DFT results

initially adsorbate-free hexagonal La2O3(0001) bearing 3.3 adsorbed HCl per nm², removal of one surface atom as H2O(g), 1.20 nm² cell | rev-vdW-DF2//r²SCAN+rVV10 (remark: not checked against measurements; a rebuilt layer, which a real surface needn't reach; an upper bound) | removal energy at the easiest site found, with any ligands taken from the surface: 1.21 eV
amorphous oxide with a metal composition of In:Ga:Zn = 10:1:1, In atom (bonded to 6 O; to 5 O without the defect; 2.83 Å from the defect) at an O vacancy holding two H (charge +2; as one H on metal and a hydroxyl; the missing O was bonded to 2 Ga and 1 Zn; nearest metals Ga at 1.8 Å, Zn at 1.9 Å, Ga at 2.8 Å, Ga at 3.2 Å and In at 3.5 Å) | HSE06 on r²SCAN geometries (remark: such values missed their lab check, which had only other elements; a learned potential made the glass) | ¹¹⁵In quadrupolar coupling constant C_Q: -347 MHz
bare AlN(10-10) surface, N atom (bonded to 2 C and Hf) of adsorbed HfCp(NMe2)3 (with a ligand detached from its metal), coverage 0.59 per nm² | r²SCAN ΔSCF on r²SCAN+rVV10 geometries (remark: its lab check passed, but had no case like this; partly dissociated, with a bond stretched by over 18%; at best metastable, as a reacted form is lower) | ΔEB(N 1s) relative to the substrate line: 1.96 eV | N 1s BE shift from the substrate line (initial-state part only): 1.55 eV | final-state (screening) contribution to the N 1s binding energy shift from the substrate line: 0.41 eV
aqueous cleavage of the Si-H bond in Si(SiH3)(OH)2-H (Si cluster model) by HF with H3O⁺, 3 further explicit waters, etchant at 1 mol/L, its parts already together, associative path | r²SCAN-D4/SMD//B3LYP-D4 (remark: this method missed its lab check) | Gibbs free energy of the reactant complex relative to the separated reactants at 25 °C: 18.0 kJ/mol | free energy of activation from the separated reactants to the first transition state at 25 °C (Si–F bond formation with 3 hydrogen transfers): 46.7 kJ/mol | free energy ΔG of the reaction intermediate referenced to infinitely separated reactants (adduct, 25 °C): 11.8 kJ/mol | G_TS2 − ΣG(isolated reactants) at 25 °C (cleavage of the Si–H bond accompanied by 2 H transfers): 49.5 kJ/mol | ΔG of the product complex vs. separated reactants (25 °C): -91.5 kJ/mol
bare (100)-oriented silicon surface with asymmetric dimers in a primitive (2×2) pattern, C atom (bonded to 3 H and C) of intact adsorbed Pt(MeCp)Me3, coverage 0.85 per nm² | r²SCAN on r²SCAN+rVV10 geometries (remark: partly dissociated, with a bond stretched by over 18%; at best metastable, as a reacted form is lower) | Bader atomic charge q(C) in the electronic ground state: 0.02 e | adsorbate Bader electron gain in the core-hole state (overstates charge transfer): 0.21
(110) CuCl, reaction Cu* + Cl* + pyridine(g) → Cu vacancy + CuCl(py)(g) (py = pyridine) at a top Cu atom (originally bonded to 3 Cl), 1.60 nm² cell | RPBE//r²SCAN+rVV10 (remark: not checked against measurements; the whole slab distorted, so it may not be the real surface) | overall reaction energy, normalised to the number of atoms removed: -0.19 eV
the reaction MoOF4(g) + 5/3 CH3CH(CH3)OH(g) → Mo(s) + 3/2 CH3C(CH3)O(g) + 1/2 CO2(g) + 1/6 H2O(g) + 4 HF(g) | ωB97M(2) with measured sublimation enthalpies (remark: the same calculation in ωB97M-V missed its lab check) | ΔHr at 298 K: 1.61 eV
α-cristobalite SiO2(101) surface with 4.9 single silanols/nm², etch step (*NH)(*O)2SiF + HCl(g) → (*NH)(*O)SiClF + *OH (HCl breaking the Si-O back bond; NH in place of one of the site's O neighbours), 1.63 nm² cell | rev-vdW-DF2//r²SCAN+rVV10 (remark: not checked against measurements) | binding energy of the reactant to the surface (negative if bound): -0.33 eV | energy change on forming the product from the separated reactants: 0.81 eV | E(product) − E(separated reactants) at the best site found: 0.13 eV
HfO2(-111) (monoclinic, hydroxylated, 2.3 terminal OH + 2.3 bridging OH + 2.3 H2O per nm²), C atom (in C5H5Mg; bonded to H, 2 C and Mg; one of 5 alike) of the adsorbed product of the step O-H* + MgCp2 → O-Mg(C5H5)* + CpH, coverage 0.76 per nm² | HSE06 ΔSCF on r²SCAN+rVV10 geometries (remark: not checked against measurements; the product may have lower forms) | ΔBE(C 1s) vs. C bonded to H, 2 C and Mg in MgCp2(g): -1.11 eV
Ge–Ge bond scission in Ge(GeH3)2(OH)-GeH3 (Ge cluster model) by aqueous HF2⁻ in the presence of NH4⁺, 3 further explicit waters, etchant at 1 mol/L, its parts already together, direct path with no adduct | ωB97M-V/SMD//B3LYP-D4 (remark: this method missed its lab check) | ΔEel(separated reactants → reactant complex): -43.1 kJ/mol | electronic energy of the first transition state relative to the separated reactants (Ge-F forms, Ge-Ge breaks and H transfer): 68.1 kJ/mol | electronic energy ΔE of the intermediate (scissile bond broken, incoming group attached to the center) with respect to the free reactants: 66.6 kJ/mol | relative electronic energy of TS2 (2 H transfers, separated reactants as zero): 76.9 kJ/mol | electronic energy of the product complex relative to the isolated reactants: -40.2 kJ/mol
Y/graphene (single adatom) | rev-vdW-DF2 (remark: the same calculation in r2SCAN+rVV10 missed its lab check on barriers; assumes that the spin changes freely along the path) | hopping diffusion barrier E_hop along the lowest-barrier direction: 0.255 eV
free h-BN monolayer in vacuum, one impact of a neutral 50 eV Ar atom, incident at 30° from the normal, on a line that passes 1.61 Å from B at the top and 0.39 Å from N at the top, slab at 0 K, at the moment of the greatest force on the projectile | r²SCAN molecular dynamics (remark: one trajectory, not a mean) | force on the bombarding species: 36.8 eV/Å | projectile–nearest N distance: 1.52 Å | projectile depth below the topmost host atom (negative if above): -1.24 Å | projectile kinetic energy: 27.98 eV
5-atom Zn cluster on the β-Si3N4(10-10) surface terminated by 4.5 NH2 and 4.5 NH per nm², lowest form found, unreacted with the surface | PBEsol (remark: the same calculation in r2SCAN+rVV10 missed its lab check) | binding energy per atom relative to isolated adatoms (positive = bound): 0.48 eV | energy per atom above the bulk-metal reference: 0.99 eV | average binding energy per atom of the supported cluster, free-atom reference (positive = bound): 0.59 eV | energy cost of dividing into two surface-bound clusters with 3 and 2 atoms: 1.37 eV
additional H2O unit in noncrystalline Ga2O3 (present as the molecule or as two hydroxyl species), at a site beside a void where it rests at charge 0 as two hydroxyls, with O bonded to Ga at 1.82 Å, Ga at 2.08 Å, and O bonded to Ga at 1.88 Å, Ga at 1.98 Å | HISS (remark: a learned potential made the glass; not checked against measurements, and a related check on crystals missed; one site in one model) | energy difference ΔE (two hydroxyls minus intact molecule): -0.42 eV
amorphous In-Zn oxide (In:Zn = 5:1), O atom (neighbours In at 2.09 Å (which has 5 O), In at 2.11 Å (6 O), In at 2.17 Å (6 O), In at 2.40 Å (7 O); 3.95 Å from the defect) at interstitial H (charge -1; as H on metal; nearest metals In at 1.8 Å, In at 1.9 Å, Zn at 2.2 Å, Zn at 3.5 Å and In at 3.5 Å) | r2SCAN (remark: not checked against measurements; a learned potential made the glass; usually not the lowest form at this charge; without the cell's charged background, about 0.2 eV higher per unit of positive charge; with the core hole its sign may differ) | initial-state contribution to the O 1s binding energy shift from the average over O atoms in the defect-free film: -0.57 eV | initial-state ΔBE(O 1s) vs. the same atom without the defect: -0.37 eV
surface decomposition of MoI3* to MoI2* + I* on the Si termination of Mo5Si3(110) | r²SCAN+rVV10//rev-vdW-DF2 (remark: the same calculation in rev-vdW-DF2 missed its lab check; close to its periodic image, so may depend on the cell's size; the barrier may be too low, as DFT didn't follow the whole path) | barrier height from the adsorbed reactant to the transition state: 0.30 eV
bare TiN(100) surface, ordered monolayer of the sulfonic acid C18H38O3S (R-SO3H → RSO3* + ½ H2, R = octadecyl) | r²SCAN+rVV10 on rev-vdW-DF2 geometries (remark: not checked against measurements; a small difference, which magnifies errors) | energy change per molecule added on taking the packing density from 3.20 to 3.74 per nm² (negative if energy is released): -4.2 eV | energy change per molecule added on taking the packing density from 3.74 to 4.48 per nm² (negative if energy is released): -4.9 eV
gallium nitride (GaN), gold substituting for gallium, charge 0, spin 1, about Cs symmetry, nucleus: Ga with 4 N at 1.93 to 1.95 Å, 3.32 Å from the atom with the most spin, mean of 2 alike | HSE06 (remark: the ground state is unsure; the isotropic part lacks core polarization) | gallium-69 contact hyperfine constant: -29.6 MHz | Ga-69 dipolar hyperfine constant A_dip (A∥ = A_iso + 2A_dip): -0.53 MHz
HfN (space group Fm-3m), Pd on N's site, rich limits set by the pure elements or spontaneous vacancies, ignoring other compounds | optB86b-vdW on r²SCAN geometries (remark: not checked against measurements) | defect formation energy of dissolved Pd, Hf-rich chemical potentials, bulk Pd reference: 3.00 eV | defect formation energy of dissolved Pd, N-rich chemical potentials, bulk Pd reference: 4.66 eV
transition state of the gas-phase protolysis Ni(EtCp)2 + HCOOH → Ni(EtCp)(HCOO) + EtCpH, triplet path; EtCpH: 1-ethylcyclopentadiene | ωB97X-D3(BJ) | length of the forming H–C bond: 1.41 Å | BO_Mayer(H–C) of the forming bond: 0.46
4H-SiC (space group P63mc), interstitial Zn, 4H polytype, neutral | HSE06 (partly with r²SCAN force constants) + T-matrix (remark: not checked against measurements; from a small supercell, whose images affect the defect strongly) | first (lowest) phonon-scattering resonance frequency, from phase shifts, whether sharp or broad: 2.9 THz
interstitial H in the near-interface region of the Al2O3/In-terminated InP(001) system, 0.3 Å into the InP from interface 2, the lower cation-terminated (001) face of InP against Al2O3, bonded to 1 O at charge +1, bonded to 1 O at charge -1 | r2SCAN (remark: one site in one model; one charge is only metastable; includes a wider rearrangement of the stack; the H stays a proton, with its electrons on the stack's own atoms; not converged with the cell's size; the same calculation in HSE06 missed its lab check) | thermodynamic charge transition level ε(0/-1) referenced to the InP valence band maximum: 1.50 eV
splitting of the silicon–bromine bond of Si(SiH3)3–Br (a cluster mimicking silicon etched with a halogen) by HF2⁻ in water, 3 further explicit waters, etchant at 1 mol/L, associative path | ωB97M-V/SMD//B3LYP-D4 (remark: this method missed its lab check; rough, as its top isn't a saddle) | gas-phase electronic contribution to ΔG‡ at 25 °C: -103.5 kJ/mol | implicit solvation term in ΔG‡ (25 °C): 62.1 kJ/mol | zero-point correction to the Gibbs free energy barrier at 25 °C: 7.3 kJ/mol | thermal correction to ΔH‡ at 25 °C (ZPE not included): 2.8 kJ/mol | entropy term (-TΔS) of the free energy barrier at 25 °C: 47.8 kJ/mol
a-GaZnO (Ga:Zn = 1:2), Zn atom (bonded to 4 O; to 3 O without the defect; 2.74 Å from the defect) at interstitial H (charge -1; as a hydroxyl; nearest metals Ga at 2.4 Å, Zn at 2.5 Å, Zn at 2.5 Å, Zn at 2.7 Å and Zn at 2.7 Å) | r2SCAN (remark: not checked against measurements; a learned potential made the glass; metals trap two of the electrons, and in HSE06 such forms are almost never as stable as charge +1; includes a lasting rearrangement of the glass; without the cell's charged background, about 0.2 eV higher per unit of positive charge; with the core hole its sign may differ) | initial-state contribution to the Zn 1s binding energy shift from the average over Zn atoms in the defect-free film: 0.53 eV | initial-state ΔBE(Zn 1s) vs. the same atom without the defect: -0.29 eV